Calculated properties

## NaBiPI (R3m)
PBEsol results
volume: 28.7 Å³ per atom

## Sr2Ga3Al5 (P2), P = 3 GPa
PBEsol results
volume: 20.4 Å³ per atom

## BC2O (P2221)
MACE-MPA-0 (machine-learned potential) results
remark: doubtful: it relaxed to a cell whose proportions differ from the given one's by over 8%
volume: 7.6 Å³ per atom

## CoCu2 (P-3m1)
PBEsol results
volume: 11.0 Å³ per atom

## SiGe (R3m), ε_biax = +0.5% in the (11-20) plane
GFN1-xTB (tight binding) results
volume: 23.2 Å³ per atom

## SrAl2ZrO6 (P4/mmm), P = 2 GPa
r2SCAN results
volume: 9.9 Å³ per atom

## In5N2As3 (C2)
PBEsol results
volume: 22.2 Å³ per atom

## cadmium orthotellurate (P21/c)
PET-MAD-S 1.6 (machine-learned potential) results
volume: 12.5 Å³ per atom

## Cs2AgBiIBr5 (I4mm), at 4 GPa
PBE results
volume: 34.5 Å³ per atom

## Sb2SSe2 (P3m1), P = 3 GPa
PBE+D3(BJ) results
volume: 24.4 Å³ per atom

## Pt4Pd (R-3m), ε_biax = -0.8% in the (0001) plane
PET-MAD-S 1.6 (machine-learned potential) results
volume: 15.2 Å³ per atom

## GaLu3O6 (R3)
r2SCAN results
volume: 12.6 Å³ per atom

## CrHf4NbN6 (P-3m1), +1.2% uniaxial deformation along [0001]
PET-OMat-S (machine-learned potential) results
volume: 11.1 Å³ per atom

## FeTeSe (Pmn21)
WC results
volume: 18.3 Å³ per atom

## Y3Sc4GaN8 (Pmmm), +1% uniaxial deformation along [100]
r2SCAN results
volume: 12.5 Å³ per atom

## InSc3N4 (Pmm2), ε_biax = +1% in the (001) plane
MACE-MPA-0+D3(BJ) (machine-learned potential) results
volume: 13.5 Å³ per atom